Within HSE06 on r2SCAN geometries, a Ga atom (bonded to 4 O at 1.83 to 1.90 Å) in amorphous multicomponent oxide with In, Ga and Zn cations in a mole ratio of 3:2:1 (defect-free, melt-quenched sample 6) (remark: such values missed their lab check; a learned potential made the glass) is found to have a ⁷¹Ga C_Q of 17.1 MHz.

Within r2SCAN, a Ga atom (bonded to 5 O; 3.98 Å from the defect) at interstitial H (charge -1; as H on metal; nearest metals Ga at 1.5 Å, Ga at 2.7 Å, Ga at 2.9 Å, In at 3.2 Å and Ga at 3.3 Å) in amorphous indium-gallium oxide (1:5 In:Ga) (remark: such values missed their lab check; a learned potential made the glass; usually not the lowest form at this charge; includes a lasting rearrangement of the glass) is found to have a ⁷¹Ga C_Q of -27.1 MHz and an EFG tensor asymmetry of 0.64.

A Ga atom (bonded to 4 O at 1.85 to 1.90 Å) in a-Ga₂O₃ (defect-free, melt-quenched sample 5) was studied in HSE06 on r2SCAN geometries (remark: such values missed their lab check; a learned potential made the glass), where its ⁷¹Ga C_Q equals -13.8 MHz.

Within LAK on r2SCAN geometries, a Ga atom (bonded to 4 O; 2.69 Å from the defect) at interstitial H (charge +1; as a hydroxyl; nearest metals Ga at 2.4 Å, In at 2.6 Å, Ga at 2.7 Å, In at 2.7 Å and Ga at 2.8 Å) in amorphous indium-gallium oxide (2:1 In:Ga) (remark: such values missed their lab check; a learned potential made the glass) is found to have a ⁷¹Ga C_Q of -14.1 MHz.

A Ga atom (bonded to 4 O at 1.81 to 1.89 Å) in amorphous In-Ga-Zn oxide (In:Ga:Zn = 3:1:1) (defect-free, quenched sample 5) was studied in r2SCAN (remark: such values missed their lab check; a learned potential made the glass; the sign means little, as η is near 1), where its ⁷¹Ga C_Q equals 14.0 MHz and its EFG tensor asymmetry equals 0.95.

Within HSE06 on r2SCAN geometries, a Ga atom (bonded to 4 O at 1.80 to 1.86 Å) in amorphous gallium-zinc oxide (1:1 Ga:Zn) (defect-free, melt-quenched sample 5) (remark: such values missed their lab check; a learned potential made the glass) is found to have a ⁷¹Ga C_Q of -10.2 MHz.

Within HSE06 on r2SCAN geometries, a Ga atom (neighbours O at 1.85, 1.86 and 1.91 Å; H at 1.54 Å; nearest metal Zn at 3.04 Å; 1.54 Å from the defect) at interstitial H (charge -1; as H on metal; nearest metals Ga at 1.5 Å, Zn at 2.2 Å, Ga at 2.7 Å, Ga at 3.2 Å and Zn at 3.7 Å) in amorphous gallium-zinc oxide (2:1 Ga:Zn) (remark: such values missed their lab check; a learned potential made the glass; usually not the lowest form at this charge; the sign means little, as η is near 1) is found to have a ⁷¹Ga C_Q of 27.1 MHz and an EFG tensor asymmetry of 0.98.

Within HSE06 on r2SCAN geometries, a Ga atom (bonded to 4 O at 1.83 to 1.88 Å) (the lower in coupling of 2 such) in amorphous multicomponent oxide with In, Ga and Zn cations in a mole ratio of 2:3:1 (defect-free, melt-quenched sample 8) (remark: such values missed their lab check; a learned potential made the glass) is found to have a ⁷¹Ga C_Q of -7.5 MHz.

Within LAK on r2SCAN geometries, a Ga atom (bonded to 5 O; 2.65 Å from the defect) at an O vacancy holding one H (charge -1; as H on metal; the missing O was bonded to 3 In; nearest metals In at 2.1 Å, In at 2.6 Å, In at 2.6 Å, Ga at 2.6 Å and Ga at 3.1 Å) in amorphous multicomponent oxide with In, Ga and Zn cations in a mole ratio of 2:1:3 (remark: such values missed their lab check; a learned potential made the glass; the structure isn't a minimum in HSE06; it may ionize in a larger cell; metals trap two of the electrons, and in HSE06 such forms are almost never as stable as charge +1) is found to have a ⁷¹Ga C_Q of 18.4 MHz.

A Ga atom (bonded to 5 O; 3.76 Å from the defect) at an O vacancy (charge +2; the missing O was bonded to 2 Ga and 1 Zn; nearest metals Ga at 1.6 Å, Ga at 2.4 Å, Zn at 2.8 Å, Ga at 3.4 Å and Ga at 3.6 Å) in amorphous gallium-zinc oxide (5:1 Ga:Zn) was studied in HSE06 on r2SCAN geometries (remark: such values missed their lab check; a learned potential made the glass; the sign means little, as η is near 1), where its ⁷¹Ga C_Q equals -14.0 MHz.

A Ga atom (neighbours O at 1.81, 1.83, 1.83 and 1.85 Å; nearest metal Ga at 2.99 Å; 2.44 Å from the defect) at interstitial H (charge +1; as a hydroxyl; nearest metals Ga at 2.4 Å, In at 2.6 Å, In at 2.7 Å, In at 3.0 Å and Ga at 3.1 Å) in amorphous indium-gallium oxide (1:2 In:Ga) was studied in r2SCAN (remark: such values missed their lab check; a learned potential made the glass), where its ⁷¹Ga C_Q equals -14.9 MHz and its EFG tensor asymmetry equals 0.52.

Within r2SCAN, a Ga atom (bonded to 4 O at 1.80 to 1.90 Å) (the lower in coupling of 2 such) in amorphous multicomponent oxide with In, Ga and Zn cations in a mole ratio of 1:4:1 (defect-free, melt-quenched sample 8) (remark: such values missed their lab check; a learned potential made the glass) is found to have a ⁷¹Ga C_Q of -18.8 MHz and an EFG tensor asymmetry of 0.55.

A Ga atom (bonded to 4 O; to 5 O without the defect; 2.96 Å from the defect) at an O vacancy with one H 3.6 Å away (charge -1; as H on metal; the missing O was bonded to 2 In and 1 Ga; the metals nearest to the vacant site are Zn at 1.5 Å, In at 1.9 Å, Zn at 2.1 Å, Zn at 2.6 Å and Ga at 3.0 Å) in amorphous InGaZnO₄ generated with a cooling rate of 270 K/ps was studied in r2SCAN (remark: such values missed their lab check; a learned potential made the glass; metals trap two of the electrons, and in HSE06 such forms are almost never as stable as charge +1; includes a lasting rearrangement of the glass), where its ⁷¹Ga C_Q equals 13.9 MHz and its EFG tensor asymmetry equals 0.83.

A Ga atom (bonded to 4 O at 1.83 to 1.94 Å) in amorphous multicomponent oxide with In, Ga and Zn cations in a mole ratio of 1:3:6 (defect-free, melt-quenched sample 8) was studied in HSE06 on r2SCAN geometries (remark: such values missed their lab check; a learned potential made the glass), where its ⁷¹Ga C_Q equals -11.4 MHz.

Within r2SCAN, a Ga atom (bonded to 4 O; 3.94 Å from the defect) at interstitial H (charge -1; as a hydroxyl; nearest metals Ga at 2.4 Å, Ga at 2.5 Å, In at 2.6 Å, In at 2.7 Å and Zn at 3.2 Å) in amorphous multicomponent oxide with In, Ga and Zn cations in a mole ratio of 3:1:2 (remark: such values missed their lab check; a learned potential made the glass; it may ionize in a larger cell; metals trap two of the electrons, and in HSE06 such forms are almost never as stable as charge +1) is found to have a ⁷¹Ga C_Q of -15.7 MHz and an EFG tensor asymmetry of 0.52.

A Ga atom (with a share of the trapped electrons; neighbours O at 1.91, 1.92, 2.04 and 2.08 Å; nearest metal Ga at 3.00 Å; 1.52 Å from the defect) at an O vacancy (charge 0; the missing O was bonded to 3 In and 1 Ga; nearest metals Ga at 1.5 Å, In at 2.0 Å, In at 2.4 Å, In at 2.5 Å and Ga at 3.5 Å) in amorphous indium-gallium oxide (1:1 In:Ga) was studied in r2SCAN (remark: such values missed their lab check; a learned potential made the glass), where its ⁷¹Ga C_Q equals -18.2 MHz and its EFG tensor asymmetry equals 0.47.